DFT results

compound & theory & remark & thermochemical threshold energy at 0 K [eV] \\
\hline
the gas-phase ion-pair formation e⁻ + MgFCl → MgF⁺ + Cl⁻ + e⁻ & ωB97M-V//ωB97X-D3(BJ) & not checked against measurements & 8.97 \\